Calculated properties

crystal; symmetry; functional; remark; result
Co₂NiCu₅; #166; r2SCAN; the magnetic order is undecided; "largest atomic moment 1.97 μB; lead of parallel spins over the best other order 0.0 meV per magnetic atom"
ordered Sr₀.₈Ca₀.₂FeO₃; #83; r2SCAN; -; "largest atomic moment 3.18 μB; magnetisation 0.82 T; size of the spin polarisation at Fermi level 3 %; lead of parallel spins over the best other order 29 meV per magnetic atom"
Ba₂CuCoN₂; #14; r2SCAN; the magnetic order is undecided; "largest atomic moment 1.48 μB; magnetisation 0.00 T; size of the spin polarisation at Fermi level 0.00 %"
Li₆SrLa₄V₈O₂₄; #3; r2SCAN; -; "largest atomic moment 1.18 μB; magnetisation 0.00 T; lead of parallel spins over the best other order -37 meV per magnetic atom"
2H-VSe2; P63/mmc; r²SCAN+rVV10; -; "largest atomic moment 1.05 μB; magnetisation 0.00 T; lead of parallel spins over the best other order -1.8 meV per magnetic atom"
GaSnTaS5; P1; r²SCAN+rVV10; the magnetic order is undecided; "largest atomic moment 0.07 μB; magnetisation 0.01 T; size of the spin polarisation at Fermi level 27 %; lead of parallel spins over the best other order 2 meV per magnetic atom"
Fe₂GeO₅; #135; HSE06; -; "largest atomic moment 3.73 μB; magnetisation 0.00 T; lead of parallel spins over the best other order -222 meV per magnetic atom"
Y7B3; Pmma; r2SCAN; the magnetic order is undecided; "largest atomic moment 0.46 μB; magnetisation 0.18 T; size of the spin polarisation at Fermi level 2 %; lead of parallel spins over the best other order 0.0 meV per magnetic atom"
MnSi2Bi; P1; r²SCAN+rVV10; -; "largest atomic moment 1.52 μB; magnetisation 0.01 T; size of the spin polarisation at Fermi level 17 %"
CoZn₂In; #4; r2SCAN; -; "largest atomic moment 1.78 μB; magnetisation 0.28 T; size of the spin polarisation at Fermi level 23 %; lead of parallel spins over the best other order 4 meV per magnetic atom"
Sc₃AlCrN₅; #156; r2SCAN; -; "largest atomic moment 2.31 μB; magnetisation 0.00 T; lead of parallel spins over the best other order -40 meV per magnetic atom"
HfMnNiZn₂Ge₄; #129; r2SCAN; -; "largest atomic moment 3.54 μB; magnetisation 0.00 T; size of the spin polarisation at Fermi level 0.00 %; lead of parallel spins over the best other order -55 meV per magnetic atom"